crystal; space group; system; method; remark; result
Y2CoZn; Fm-3m; (110) surface, 7.2 Å film; r2SCAN meta-GGA; -; "mean distance to the closest neighbouring atom 2.865 Å; z_max − z_min of the slab's atomic positions 4.886 Å; separation of the closest pair of atoms 2.672 Å"
Hf2SnSSe5; Cm; sheet, 2 layers; HSE06+D3; -; computed E_g^dir 1.482 eV
cubic CaLaAuZn; F-43m; (110) surface, 7.7 Å thick; r2SCAN meta-GGA; -; electron work function 2.9 eV
trigonal TaMoAs2; P-3m1; (10-10) surface, 11.5 Å thick; HISS+SOC; doubtful: it includes the strain energy of another functional's geometry; γ_surf 1.6 J m⁻²